Compound & Space group & System & Method & Result \\
\hline
Bi8Te3 & R-3m & -1% uniaxial strain along [0001] & rev-vdW-DF2 & strain-induced change in total energy 0.328 meV/atom; longitudinal stress in uniaxial tension (+) or compression (−) -0.296 GPa \\
trigonal MnCo₃Ga₂ & P-3m1, trigonal & -1.2% [1-100] uniaxial strain & r2SCAN meta-GGA & average volume per atom 11.5 Å^3/atom \\